First-principles data

1. pristine copper (111) substrate, F atom (bonded to P; one of 3 alike) of intact adsorbed PF3, adsorbed at a surface density of 1.14 × 10¹⁴ per cm²: PBEsol ΔSCF on r2SCAN+rVV10 geometries (remark: its lab check passed, but had no case like this) F 1s core-level binding energy relative to EF (calibrated against one experimental peak) 687.00 eV
2. reaction HfCpNCl* → HfCpN* + Cl* on Hf/N-terminated HfN(100): optB88-vdW//rev-vdW-DF2 (remark: the same calculation in rev-vdW-DF2 missed its lab check) activation barrier relative to the adsorbed reactant 0.77 eV
3. Ge(100)-(2×1), with one H on each dimer atom, etch step (*Ge)2GeI2 + I(g) → (*Ge)GeI3 + *Ge• (I• breaking the Ge-Ge back bond; once the site has reacted with 1 HI), 1.28 nm² cell: r2SCAN+rVV10 (remark: a structure isn't fully relaxed; its electronic state is in doubt; the saddle may be that of another motion; without the halogen atom's spin-orbit coupling) zero-point energy correction to the transition-state energy, relative to the separated reactants 0.00 eV
4. bond cleavage in N₂H₄* to yield NH₂NH* and H* on Mo(321) with an acetylacetonate adlayer of 1.8 ligands nm⁻², 1.67 nm² cell, acac: acetylacetonate: optB88-vdW//rev-vdW-DF2 (remark: the same calculation in rev-vdW-DF2 missed its lab check on clean surfaces' barriers; the layer has a lower arrangement that the search missed; the clean surface's cell may differ in width) transition-state energy relative to that on the clean surface, both referenced to the gas phase 0.03 eV
5. hafnium oxide (HfO₂) [No. 29], H at an interstitial site neighboring substitutional Sr on the Hf site, q = -1, point group C1: HSE06 at r2SCAN's lattice (remark: the structure may be metastable in r2SCAN) H–O bond length at the defect 0.967 Å, d(H···O) from the defect H to the closest acceptor it faces 2.091 Å
6. ZnO (wurtzite), Ce content 4.17% of cation sites, compensating cation vacancies 4.17% of cation sites, unstressed, disorder represented by a single Zn₄₄Ce₂O₄₈ quasirandom cell: DFT (LDA) (remark: not checked against measurements) kt² 5.6 %
7. reactant complex of the gas-phase insertion WH2Cp2 + SiF2 → WH(SiHF2)Cp2, multiplicity = 1: ωB97X-D3(BJ) ΔS with respect to the free reactants at 298 K and 1 bar -159.6 J/(mol K), net charge of the first reactant fragment from Hirshfeld population analysis 0.30 e
8. the second transition state in the aqueous cleavage of the Si-Sb bond of SiF3-SbH2 (a cluster model of antimony-doped silicon) by HF, 3 further explicit waters, etchant at 1 mol/L, associative path; at this point: Si-O forms: B3LYP-D4/C-PCM r(Si–Sb_leaving) 2.627 Å, magnitude of the imaginary frequency ν‡ 71 cm^-1, interatomic distance r(Si-O) for the developing bond 2.740 Å, entering group–reaction centre–leaving group angle 83 deg
9. 8-formula-unit SrZrO₃ perovskite supercell with 1 In substituted for Zr and 1 F for O, space group P1, fully optimized lattice, most stable atomic arrangement found: DFT-PBEsol (remark: not checked against measurements) lowest optical phonon frequency at q = 0 (40-atom cell, no non-analytic correction) 73 cm^-1, ω_max(Γ) (optical modes, 40-atom cell, no LO-TO splitting) 768 cm^-1
10. O₂(ad) → 2 O(ad) on the hfac-precovered Ir(211) surface, 1.6 hfac per nm², 1.82 nm² cell, hfac: hexafluoroacetylacetonate: harmonic transition-state theory on RPBE//rev-vdW-DF2 (remark: any barrier to entering the layer is left out) log10 γ (reaction probability per gas-phase collision with the surface, no blocking by the layer, 300 °C) 0.0
11. reaction SiH3N(CH3)2* → N(CH3)2* + SiH3* on Ru/Si-terminated CsCl-type RuSi(110) precovered with 2.1 tmm per nm², 0.97 nm² cell, tmm: trimethylenemethane: RPBE//rev-vdW-DF2 (remark: the layer rearranges into a higher form than its reference, and a lower one may exist; only an estimate, as no saddle converged) transition-state energy referenced to the vapor-phase reactant 1.42 eV, transition-state energy relative to that on the clean surface, both referenced to the gas phase 1.19 eV
12. reaction 13/3 Al(CH3)3(g) + ZrF4(g) → ZrAl3(s) + 4/3 AlF3(g) + 13/2 C2H6(g): r2SCAN+rVV10//rev-vdW-DF2 (remark: this method missed its lab check, putting depositions too far uphill) reaction energy (electronic) -4.81 eV, ΔrG at 200 °C, pi = 1 bar for every gas -4.24 eV, ΔrG at 300 °C, pi = 1 bar for every gas -4.22 eV, ΔrG at 400 °C, pi = 1 bar for every gas -4.18 eV